Simulation summary

Compound & Space group & System & Theory & Remark & Result \\
\hline
Pd(111) (clean surface) & - & N atom (in H3N2; bonded to H and N, and to Pd of the surface) of the adsorbed product of the step N2H4 → NHNH2* + H* (N2H4 dissociates at a bond to H), coverage 0.95 per nm² & r2SCAN on r2SCAN+rVV10 geometries & the product may have lower forms & ground-state Bader charge of N -0.56 e; N Bader charge (core-hole state, incl. hole charge) -0.78 e; increase in the adsorbate's Bader electron population with the core hole (an overestimate of the charge transfer) 0.79 \\
the gas-phase ligand exchange Hf(CH3)3I + Al(CH3)3 → Hf(CH3)4 + Al(CH3)2I & - & - & collision-limit rate theory on r2SCAN-D4//ωB97X-D3(BJ) & not checked against measurements; no saddle was found, and the real rate may be far lower & upper limit to log₁₀ k at 100 °C (high-pressure limit, k in cm³ molecule⁻¹ s⁻¹) -14.9; upper limit to log₁₀ k at 200 °C (high-pressure limit, k in cm³ molecule⁻¹ s⁻¹) -13.6; upper limit to log₁₀ k at 300 °C (high-pressure limit, k in cm³ molecule⁻¹ s⁻¹) -12.8; upper limit to log₁₀ k at 400 °C (high-pressure limit, k in cm³ molecule⁻¹ s⁻¹) -12.2 \\
Cu(100) (clean surface) & - & Cl atom (bonded to 4 Cu of the surface) of reacted Si2Cl6 (split into Cl5Si2 (on Cu) and Cl (on Cu)), coverage 0.99 per nm² & RPBE ΔSCF on r2SCAN+rVV10 geometries & its lab check passed, but had no case like this; other products may be lower & BE(Cl 2p3/2) relative to the Fermi edge with single-line experimental calibration 198.71 eV \\
reaction TiCpCl2* → TiCl2* + (Cp)* on Si/Ti-terminated C54-TiSi2(131) (axes a < b < c) & - & - & r2SCAN+rVV10//rev-vdW-DF2 & this method puts whole depositions too far uphill & reaction energy at infinite separation of the adsorbed species -0.16 eV \\
pristine GaSb(110) & - & etch step CH3Cl(g) → CH3 (on 1 Sb) + Cl (on 1 Ga) (CH3Cl breaking its C-Cl bond), 1.58 nm² cell & r2SCAN+rVV10 & not checked against measurements & binding energy of the reactant to the surface (negative if bound) -0.48 eV; relative energy of the product (separated reactants = 0) -1.44 eV \\
the reaction HI* → H* + I* on Ru(0001) precovered with 2.5 acac per nm² & - & 1.59 nm² cell, acac: acetylacetonate & harmonic transition-state theory on optB88-vdW//rev-vdW-DF2 & the same calculation in rev-vdW-DF2 missed its lab check on clean surfaces' barriers; an adsorbed state may be short-lived; only a state on top of the layer, and a chemisorbed one may have been missed; the layer rearranges into a higher form than its reference, and a lower one may exist; a lower path, on which other bonds change too, may exist; the saddle is mainly another motion than the bond's breaking & log10 of the forward rate constant in s⁻¹ at 200 °C 7.5; log10 of the forward rate constant in s⁻¹ at 300 °C 8.4; log10 of the forward rate constant in s⁻¹ at 400 °C 9.0 \\
H/GaN(000-1) & - & reaction GaCl(g) + H* → GaHCl* (insertion in a surface bond) at a surface N atom, H on three top atoms in four, 1.05 nm² cell & transition-state theory on HSE06-D3(BJ)//r2SCAN+rVV10 & not checked against measurements & log10 of the rate in s⁻¹ per unoccupied site for gas-phase reactant at 1 Torr crossing the barrier at 700 °C 1.5; log10 of the rate in s⁻¹ per unoccupied site for gas-phase reactant at 1 Torr crossing the barrier at 900 °C 1.8; log10 of the rate in s⁻¹ per unoccupied site for gas-phase reactant at 1 Torr crossing the barrier at 1100 °C 2.0; log10(k/s⁻¹) from the adsorbed state at 700 °C 3.6; log10(k/s⁻¹) from the adsorbed state at 900 °C 5.2; log10(k/s⁻¹) from the adsorbed state at 1100 °C 6.3 \\
the gas-phase reaction LaCp2(NH2) → LaCp2 + NH2 & - & - & a collision-limit estimate on ωB97M(2)//PBE0-D3(BJ) & not checked against measurements & log10 of an upper bound on the high-pressure rate constant in s⁻¹ at 200 °C -25.7; log10 of an upper bound on the high-pressure rate constant in s⁻¹ at 300 °C -18.2; log10 of an upper bound on the high-pressure rate constant in s⁻¹ at 400 °C -12.8 \\
monoclinic hafnium oxide & - & In-for-Hf substitution next to H in an interstitial position, charge -1, spin 1/2, about C1 symmetry, nucleus: Hf with 7 O at 2.05 to 2.23 Å, 3.35 Å from the atom with the most spin & r2SCAN on HSE06 geometries & hardly checked against measurements for such a metal; this charge is never the stable one; the orbital term is left out, and may be large; the isotropic part lacks core polarization & A$_{iso}$(¹⁷⁷Hf) 13.2 MHz; ¹⁷⁷Hf dipolar HFC A$_{dip}$ (A∥ = A$_{iso}$ + 2A_dip) -0.89 MHz \\
hydroxylated bixbyite In$_2$O$_3$(111) surface with a bridging OH density of 3.4 nm⁻² & - & reaction O-H* + O-In(NMe2)2* → (O)2In(NMe2)* + HNMe2 (later ligand exchange; following O-H* + In(NMe2)3 → O-In(NMe2)2* + HNMe2; the grafted In is bonded to two O of the surface), 1.78 nm² cell & r2SCAN+rVV10 & not checked against measurements; other bonds change too & ΔE to the non-interacting products (reaction energy) 2.18 eV; desorption energy of the volatile product 2.18 eV \\
a Ge dangling bond (backed by two Ge and one O) with added NH2 near the interface of Al2O3 on Ge(001) & - & 0.8 Å into the Ge from interface 1, the upper (001) face of Ge against Al2O3 & r2SCAN & one site in one model; the site was built around H, so may be tight; a lower structure may be missing; the passivant also bonds to other atoms; not checked against measurements & passivation reaction energy (exothermic negative), exchanging atoms with N$_2$ and H$_2$ gas molecules, Fermi level at mid-gap of germanium -1.78 eV; reaction energy ΔE of defect + NH$_3$ → passivated defect + 1/2 H$_2$ (Fermi level at Ge midgap, negative when exothermic) -0.79 eV \\
S-doped GaAlAs$_2$ (P-4m2, 1.4×10²¹ cm⁻³, 6.25% of As sites substituted) & - & ordered alloy, periodic array of neutral dopants, at the undoped r2SCAN lattice, no spin-orbit coupling & LAK on r2SCAN geometries & the same calculation in HSE06 missed its lab check & rigid-band optical mass m*$_{opt}$ along c of the undoped crystal at matched electron density 0.424 m0; basal-plane (⊥ c) electron conductivity mass of the pristine host under equivalent rigid-band n-type doping 0.369 m0 \\
Ni3Si & Pm-3m & S trapped at a vacancy of Ni, S next to 11 Ni and 1 Si, one Si atom moved from its own site to a site of Ni, including the vacancy's formation, S taken from H2S with release of H2, removed Ni referred to the pure element & PBEsol on rescaled r2SCAN geometries & not checked against measurements & E$_{sol}$ (no ZPE) 2.17 eV; impurity solution energy after r2SCAN zero-point correction 2.07 eV \\
rhodium silicide (RhSi) & Pnma & V_Si–Ar complex, Ar next to 6 Rh and 4 Si & RPBE on rescaled r2SCAN geometries & not checked against measurements; the small cell strains the interstitial, raising its energy & interstitial Ar–vacancy binding energy without zero-point correction (positive = attractive) 4.32 eV; E$_b$(Ar–vacancy) for interstitial Ar (positive = bound, incl. r²SCAN ZPE) 4.33 eV \\
ZB gallium arsenide & - & O-for-As substitution next to H in an interstitial position, charge +1, spin 1/2, about Cs symmetry, nucleus: As with 4 Ga at 2.43 to 2.45 Å, 2.43 Å from the atom with the most spin, mean of 2 alike & DD-PBE0 on HSE06 geometries & this charge is never the stable one; the isotropic part lacks core polarization & isotropic hyperfine coupling to arsenic-75 33.5 MHz; axial component T of the As-75 hyperfine tensor (A∥ = a$_{iso}$ + 2T) 16.6 MHz \\
C diffusion along the coincidence interface of Ir(111) with TiN(001) & - & matched at 16:11 surface cells, rotated by 4.3°, TiN strained by 3.6% and 0.3% & RPBE & the same calculation in r2SCAN missed its lab check; an idealized interface & segregation energy from the Ir lattice interior, most stable bulk site as reference (negative = stable segregation) -2.21 eV \\
reconstructed, unterminated β-Si$_3$N$_4$(0001) slab & - & one impact of a neutral 25 eV Br atom, incident along the normal, on a line that passes 1.78 Å from N 0.8 Å below the top and 0.46 Å from Si 1.9 Å below the top, slab at 0 K, at the moment of the greatest force on the projectile & r2SCAN & not checked against measurements; one trajectory, not a mean & potential energy referenced to the undisturbed surface and a distant projectile 10.30 eV \\
Ir(111) (clean surface) & - & Cl atom (in Cl3Ti; bonded to Ti) of the adsorbed product of the step TiCl4 → TiCl3* + Cl*, coverage 0.98 per nm² & PBEsol ΔSCF on r2SCAN+rVV10 geometries & not checked against measurements; the product may have lower forms & Cl 2p3/2 binding energy shift relative to Cl bonded to Ti in gas-phase TiCl$_4$ (work function of the adsorbate-free surface added) -2.24 eV \\
ordered Hf$_{0.5}$Zr$_{0.5}$O$_2$ & P2$_1$ & Li-for-Zr substitution, an ordered alloy & DD-RSH-CAM & - & minimum Li–O interatomic distance in charge state +2 1.91 angstrom; off-centre displacement of the Li atom at charge +2 0.68 angstrom; minimum Li–O interatomic distance in charge state +1 1.95 angstrom; off-centre displacement of the Li atom at charge +1 0.48 angstrom; minimum Li–O interatomic distance in charge state -1 1.95 angstrom; off-centre displacement of the Li atom at charge -1 0.33 angstrom \\
aqueous reaction [BF3(OSiH3)]⁻ + H2O → [BF3(OH)]⁻ + SiH3(OH) & - & undissociated molecules at 1 mol/L in pure water, no explicit solvent & ωB97M-V/C-PCM//B3LYP-D4 & checked against only a few measurements & Gibbs free energy of reaction at 25 °C 5.2 kJ/mol \\
alpha-Al2O3 & R-3c & Pd on Al's site, charge 0, spin 1/2, about C1 symmetry & HSE06 & - & total aluminum spin population 0.00 electrons; total oxygen spin population 0.38 electrons; total palladium spin population 0.62 electrons \\
MoOF$_4$ adsorbed on Mo(110) already carrying 14.3 Al adatoms per square nanometre & - & 1.12 nm² cell & optB88-vdW//rev-vdW-DF2 & the same calculation in rev-vdW-DF2 missed its lab check on clean surfaces; an adsorbed state may be short-lived; it may split as it lands & adsorption energy ΔE$_{ads}$ (exothermic negative) -3.57 eV; change in adsorbate binding energy from the clean surface (positive = weakened, negative = strengthened) 0.13 eV \\
ordered Mg$_{0.5}$Zn$_{0.5}$O & Pmc2$_1$ & Ni in an interstitial position, an ordered alloy & DD-RSH-CAM & a lower state may be missing; this method missed its lab check on levels & free-to-bound emission linewidth at room temperature (hole capture in charge state +1) 0.82 eV \\
gaseous TeH(SiH3) & - & name: hydrido(silyl)tellurium & binary-encounter-Bethe (BEB) theory on Hartree-Fock orbitals with an ωB97M-V threshold & this method missed its lab check & total electron-impact ionization cross section at the peak 10.2 Å² \\
[Pt(C$_2$H$_3$O$_2$)(OH)$_3$(H$_2$O)$_2$] dissolved in water & - & octahedral, singlet, ligand bound by 1 carboxyl O; ligand, in any protonation state: acetate & B3LYP-D4/C-PCM with no outer waters & - & O–H bond length for the most positively charged H 0.975 angstrom; zero-point vibrational energy 376.0 kJ/mol; coordination number of the Pt center 6 \\
the reaction CH3* + O* → CH2* + OH* on Rh(100) & - & - & harmonic transition-state theory on r2SCAN+rVV10//rev-vdW-DF2 & the same calculation in rev-vdW-DF2 missed its lab check on barriers & log10 k$_{fwd}$ (s⁻¹ per site, unit coverages) at 200 °C 2.2; log10 k$_{fwd}$ (s⁻¹ per site, unit coverages) at 300 °C 3.9; log10 k$_{fwd}$ (s⁻¹ per site, unit coverages) at 400 °C 5.1; log10 of the reverse rate coefficient in s⁻¹ per surface site at 300 °C, for unit coverages of the reacting species 1.4 \\
Pb-substituted β-Ga$_2$O$_3$ (C2/m, Pb on Ga sites, Pb/(Pb+Ga) = 4.17 at.%, 1.6×10²¹ cm⁻³) & - & periodic array of neutral dopants, site beside 6 O, at the undoped r2SCAN lattice, site symmetry m, no spin-orbit coupling & TASK on r2SCAN geometries & not checked against measurements; another form is close in energy, and other methods may prefer it; the conduction band edge is ill-defined & doping-induced shift of the lowest level of the split conduction band edge (minority spin) -1.143 eV; spectral wt. (lowest CB-edge sublevel, minority spin) 45 %; change in energy with doping of the next-to-lowest level split from the bottom of the conduction band, for minority spin 0.592 eV; host CBM character of the second-lowest CBM-derived minority-spin level 53 % \\
hafnium incorporated at one Sc lattice site 2.6 Å beneath the ScSi(010) surface (Sc-terminated) & - & axes c < a < b & rev-vdW-DF2 & - & z(Hf) − z(top atoms of clean surface) -2.61 angstrom; off-center displacement of Hf 0.02 angstrom; shortest d(Hf–Si) 2.74 angstrom; shortest d(Hf–Sc) 3.18 angstrom; Bader charge of the hafnium atom 1.12 e; maximum atomic displacement d$_{max}$ in the host 0.03 angstrom \\
[NiF$_4$(H$_2$O)$_2$]⁻(aq) & - & octahedral, doublet & B3LYP-D4/C-PCM with no outer waters & - & bond distance R(Ni–F) 1.832 angstrom; r(Ni–O$_{water}$) 2.160 angstrom \\
zirconium carbide (ZrC) & Fm-3m & vacancy-assisted Fe migration, on C's site, paired with a vacancy of C & optB86b-vdW on r2SCAN geometries & not checked against measurements; activation energies built on it missed their lab check & 3D migration barrier 2.11 eV; highest saddle-point energy for solute jumps, relative to the most stable solute–vacancy pair 0.19 eV \\
hydroxylated (101) face of α-cristobalite SiO$_2$ with 4.9 OH nm⁻² present as single silanols & - & loss peak (mostly the umbrella of CH3 bonded to Si) in the infrared difference spectrum (after less before, reacting groups only, field normal to the surface, 20 cm-1 line width) of the step O-SiMe3* + SiH2Cl2 → O-SiH2Cl* + SiMe3Cl (earlier: SiMe3(NMe2) binds at O-H and loses NMe2 as HNMe2), 1.6 nm² cell & r2SCAN+rVV10 & such values missed their lab check in r2SCAN+rVV10; the product may have lower forms & harmonic frequency 1274 cm⁻¹ \\
dangling bond on an As atom back-bonded to one As, one Ga and one In, near the interface between Al$_2$O$_3$ and In$_{0.5}$Ga$_{0.5}$As(001) terminated by As & - & 1.4 Å into the In0.5Ga0.5As from interface 2, the lower As-terminated (001) face of In0.5Ga0.5As against Al2O3, total charge 0, reaction: among the atoms of As-H + HF, a step that breaks As-H, As-H and Al-F and forms As-F and H-H & r2SCAN & one path at one site in one model; not checked against measurements & relative energy of the initial configuration (zero: neutral passivated defect alone + gaseous HF) -1.71 eV \\